DFT results

PBE0-D3(BJ) run on gas-phase reaction ZnH(NH2) → Zn + NH3 (remark: not checked against measurements) finished: activation enthalpy at 298 K (one step) = 261.8 kJ/mol, activation entropy at 298 K and 1 bar (one step) = 4 J/(mol K)
PBE0-D3(BJ) run on gas-phase reaction AlH2Et → AlH + C2H6 (remark: not checked against measurements) finished: activation enthalpy at 298 K (one step) = 226.6 kJ/mol, activation entropy at 298 K and 1 bar (one step) = -17 J/(mol K)
PBE0-D3(BJ) run on the gas-phase reaction TaF4(NEt2) → TaHF4 + EtN=CHMe (remark: not checked against measurements; the saddle lies below the separated products) finished: activation enthalpy at 298 K (one step) = 172.6 kJ/mol, activation entropy at 298 K and 1 bar (one step) = -7 J/(mol K)
r²SCAN-D4//PBE0-D3(BJ) run on gas-phase reaction TiCl3(OtBu) → TiCl3(OH) + Me2C=CH2 (remark: not checked against measurements) finished: activation enthalpy at 298 K (one step) = 154.1 kJ/mol
ωB97M(2)//PBE0-D3(BJ) run on the gas-phase reaction BMe2(OiPr) → BHMe2 + Me2CO (remark: not checked against measurements) finished: activation enthalpy at 298 K (one step) = 205.9 kJ/mol
ωB97M-V//ωB97X-D3(BJ) run on gas-phase ligand exchange between Rh(CH₂CHCH₂)₃ and SiH₂I₂ to form Rh(CH₂CHCH₂)₂I and SiH₂ICH₂CHCH₂ (remark: not checked against measurements) finished: activation enthalpy at 298 K (from separated reactants, singlet path) = 19.0 kJ/mol
CCSD(T)//PBE0-D3(BJ) run on gas-phase reaction BaEt2 → BaHEt + C2H4 (remark: not checked against measurements; the saddle lies below the separated products) finished: activation enthalpy at 298 K (one step) = 77.5 kJ/mol
r²SCAN-D4//PBE0-D3(BJ) run on the gas-phase reaction Sn(NMe2)4 + H2S → Sn(NMe2)3(SH) + HNMe2 (remark: not checked against measurements; the reactants first form a complex; the barrier from the reactants' complex may be much higher) finished: activation enthalpy at 298 K (one step, from separated reactants) = -20.6 kJ/mol
ωB97M(2)//PBE0-D3(BJ) run on the gas-phase reaction TeH(NiPr2) → Te + HNiPr2 (remark: not checked against measurements; the products need a change of spin) finished: activation enthalpy at 298 K (one step) = 131.7 kJ/mol
ωB97M(2)//PBE0-D3(BJ) run on gas-phase reaction Ti(C5Me5)(OMe)3 + H2O → Ti(C5Me5)(OH)(OMe)2 + MeOH (remark: not checked against measurements; the barrier from the reactants' complex may be much higher) finished: activation enthalpy at 298 K (one step, from separated reactants) = 15.4 kJ/mol
ωB97M-V//ωB97X-D3(BJ) run on oxidative addition of CH₃CH₂I to Ir(acac)(CO) to form Ir(C₂H₅)(acac)I(CO) in the gas phase, acac: acetylacetonate (remark: this method missed its lab check on activation energies; backside and radical paths weren't searched) finished: activation enthalpy at 298 K (from separated reactants, singlet path) = -51.0 kJ/mol
PW6B95-D3(BJ)//ωB97X-D3(BJ) run on gas-phase reaction HfI4 + cyclo[CH2SiH2CH2SiH2] → Hf(CH2SiH2CH2SiH2I)I3, second reactant: a molecular model of a carbosilane ring of two Si; surface modeled: a low-k organosilicate (remark: not checked against measurements; another of the model's groups binds in the highest saddle, which may lie too low) finished: activation enthalpy at 298 K (from separated reactants, singlet path) = 70.4 kJ/mol
ωB97M(2)//PBE0-D3(BJ) run on the gas-phase reaction InH2F → InH + HF (remark: not checked against measurements) finished: activation enthalpy at 298 K (one step) = 182.3 kJ/mol
r²SCAN-D4//PBE0-D3(BJ) run on gas-phase reaction AsH2(nPr) → AsH + C3H8 (remark: not checked against measurements; the products need a change of spin) finished: activation enthalpy at 298 K (one step) = 198.3 kJ/mol
r²SCAN-D4//PBE0-D3(BJ) run on the gas-phase reaction BH2(NiPr2) → BH2(NHiPr) + propene (remark: not checked against measurements) finished: activation enthalpy at 298 K (one step) = 315.9 kJ/mol
r²SCAN+rVV10//PBE0-D3(BJ) run on gas-phase reaction Zn(C2H5)F → ZnHF + C2H4 (remark: the same calculation in ωB97M-V missed its lab check on main-group barriers) finished: activation enthalpy at 298 K (one step) = 214.8 kJ/mol
PBE0-D3(BJ)//ωB97X-D3(BJ) run on gas-phase ligand exchange between TiI₄ and Zn(C₂H₅)₂ to form Ti(C₂H₅)I₃ and Zn(C₂H₅)I (remark: not checked against measurements; part of the path wasn't followed, so the barrier may be higher) finished: activation enthalpy at 298 K (from separated reactants, singlet path) = -10.5 kJ/mol
ωB97M-V//PBE0-D3(BJ) run on gas-phase reaction Y(OiPr)3 + H2O → Y(OH)(OiPr)2 + iPrOH (remark: not checked against measurements; the saddle lies below the separated products; the reactants first form a complex; the barrier from the reactants' complex may be much higher) finished: activation enthalpy at 298 K (one step, from separated reactants) = -80.8 kJ/mol, Gibbs energy of activation at 298 K and 1 bar (one step, from separated reactants) = -29 kJ/mol, Gibbs energy of activation at 500 K and 1 bar (one step, from separated reactants) = 8 kJ/mol, Gibbs energy of activation at 700 K and 1 bar (one step, from separated reactants) = 44 kJ/mol
ωB97M-V//PBE0-D3(BJ) run on gas-phase reaction B(OiPr)3 → B(OH)(OiPr)2 + propene (remark: not checked against measurements) finished: activation enthalpy at 298 K (one step) = 259.8 kJ/mol, Gibbs energy of activation at 298 K and 1 bar (one step) = 256 kJ/mol, Gibbs energy of activation at 500 K and 1 bar (one step) = 253 kJ/mol, Gibbs energy of activation at 700 K and 1 bar (one step) = 250 kJ/mol
CCSD(T)//ωB97X-D3(BJ) run on gas-phase protolysis SiH3N(CH3)2 + CH3OH → SiH2(N(CH3)2)(OCH3) + H2 (remark: the same calculation in ωB97M-V missed its lab check on activation energies) finished: activation enthalpy at 298 K (from separated reactants, singlet path) = 114.6 kJ/mol
ωB97M-V//PBE0-D3(BJ) run on gas-phase reaction AlH2(OtBu) → AlH + tBuOH (remark: not checked against measurements) finished: activation enthalpy at 298 K (one step) = 294.0 kJ/mol, Gibbs energy of activation at 298 K and 1 bar (one step) = 292 kJ/mol, Gibbs energy of activation at 500 K and 1 bar (one step) = 291 kJ/mol, Gibbs energy of activation at 700 K and 1 bar (one step) = 290 kJ/mol
ωB97M-V//PBE0-D3(BJ) run on gas-phase reaction SiCl3CH2CHCH2 → CH2CHCH2Cl + SiCl2 (remark: this method missed its lab check on main-group barriers) finished: activation enthalpy at 298 K (one step) = 334.0 kJ/mol
ωB97M(2)//PBE0-D3(BJ) run on gas-phase reaction SbH3 + NH3 → SbH2(NH2) + H2 (remark: not checked against measurements; the barrier from the reactants' complex may be much higher) finished: activation enthalpy at 298 K (one step, from separated reactants) = 189.9 kJ/mol
r²SCAN-D4//ωB97X-D3(BJ) run on gas-phase protolysis NiCp2 + N2H4 → Ni(NH2NH)Cp + CpH (remark: the same calculation in ωB97M-V missed its lab check on activation energies; the saddle lies below the separated products) finished: activation enthalpy at 298 K (from separated reactants, singlet path) = 70.9 kJ/mol